DFT results

At the r2SCAN level, Mo2Zr (space group I41/amd) (-0.8% biaxial strain in the (001) plane) shows a density of states within about 0.4 eV of the Fermi level of 0.560 states/eV per atom.